Simulation summary

## Y3MnAlS7 (P63, hexagonal)
optB88-vdW results
total spin magnetic moment of the cell: 10 μ_B
highest spin moment of any atom: 4.328 μ_B

## Fe6Co3PtNi2 (P4/mmm, tetragonal)
GGA-PBEsol results
second-order elastic constant C13: 201.8 GPa
second-order elastic constant C33: 268.2 GPa
second-order elastic constant C44: 121.3 GPa
highest spin moment of any atom: 2.767 μ_B
Poisson's ratio (Hill): 0.341

## Fe4Co6NiPd5 (P-1, triclinic)
EAM (force field) results
Debye characteristic temperature from elastic data: 316.7 K

## CsTlZn2Sb2 (P-3m1), neutral Zn vacancy, 24-atom cell
SCAN+rVV10 results
remark: doubtful: the moment doesn't fit the electron count, so bands are partly filled on this k-mesh
total spin magnetic moment of the cell: 0.778 μ_B
highest spin moment of any atom: 0.092 μ_B